First-principles data

* amorphous indium-zinc oxide (1:2 In:Zn), O atom (bonded to 1 In and 3 Zn; 3.47 Å from the defect) (the higher in shift of 2 such) at an O vacancy with one H 4.2 Å away (charge -1; as H on metal; the missing O was bonded to 2 In and 2 Zn; the metals nearest to the vacant site are In at 1.6 Å, Zn at 2.0 Å, Zn at 2.5 Å, In at 3.1 Å and Zn at 3.3 Å): r2SCAN meta-GGA (remark: not checked against measurements; a learned potential made the glass; it may ionize in a larger cell; metals trap two of the electrons, and in HSE06 such forms are almost never as stable as charge +1; without the cell's charged background, about 0.2 eV higher per unit of positive charge; with the core hole its sign may differ) O 1s binding energy shift in the initial-state approximation, relative to the O mean in the pristine film 0.27 eV, defect-induced initial-state shift in the O 1s binding energy of the same atom 0.01 eV
* near-interfacial H_i defect in a heterostructure of HfO₂/SiO₂ on Si₀.₇₅Ge₀.₂₅(001) epitaxially strained to Si, 0.3 Å into the amorphous SiO2 from interface 4, the lower (001) face of Si0.75Ge0.25 against SiO2, bonded to 1 O at charge +1, bonded to 1 Si at charge -1: TASK (remark: one site in one model; one charge is only metastable; not converged with the cell's size; its depth differs with its charge; the same calculation in HSE06 missed its lab check) +1/-1 trap level above the Si₀.₇₅Ge₀.₂₅ valence band edge -0.24 eV